{"compound": "W/o-Hf0.5Zr0.5O2/W stack in short circuit ((001)-oriented Pca2_1 film, (110)-oriented metal)", "system": "8 cation planes thick, ordered alloy, bcc W strained to fit the film, abrupt single-domain model, polarization counted from cubic fluorite, with 1/6 O added for each outermost cation at its top interface, polarized away from the top interface, planes counted from the interface that the polarization points away from", "method": "r2SCAN+rVV10", "remark": "not checked against measurements", "cation ⟨q_Bader⟩ in cation layer 1 [e]": 2.50, "cation ⟨q_Bader⟩ in cation layer 2 [e]": 2.67, "cation ⟨q_Bader⟩ in cation layer 3 [e]": 2.67, "cation ⟨q_Bader⟩ in cation layer 4 [e]": 2.67, "cation ⟨q_Bader⟩ in cation layer 5 [e]": 2.67, "cation ⟨q_Bader⟩ in cation layer 6 [e]": 2.67}